With r2SCAN, we obtain for a neutral Al-on-Au antisite defect ($\mathrm{Al_{Au}}$) (next to 4 Al and 8 Pd) in AlAu$_{3}$Pd$_{4}$ [No. 139] (32-atom cell, from the pure elements) an E$_{f}$ of -2.2 eV.

With OFR2, we obtain for a neutral Si vacancy ($\mathrm{V_{Si}}$) (next to 2 Hf, 4 Pt and 2 Si) in Pt$_{4}$MoHfSi$_{6}$ [No. 6] (24-atom cell, from the pure elements) (remark: doubtful: it includes the strain energy of another functional's geometry) an E$_{f}$ of 2.1 eV.

Calculations on a neutral Hf vacancy ($\mathrm{V_{Hf}}$) in a sheet of SnHf$_{2}$S$_{6}$ (36-atom cell, from the pure elements) with PET-OMat-S (machine-learned potential) yield an E$_{f}$ of 6.7 eV.

With HSE06, we obtain for a neutral La vacancy ($\mathrm{V_{La}}$) in In$_{2}$La$_{6}$NO [No. 225] (40-atom cell, from the pure elements) (remark: doubtful: it includes the strain energy of another functional's geometry) an E$_{f}$ of 2.2 eV.